Calculated properties

Formula & Symmetry & Functional & ρ [g/cm3] & Energy above the convex hull of competing phases [meV/atom] & Crystal binding energy relative to isolated atoms [eV/atom] & Total DOS at the Fermi energy [per eV per atom] \\
\hline
Zr5Ir3 & P63/mcm & r2SCAN & 11.10 & 10 & 7.04 & 0.83 \\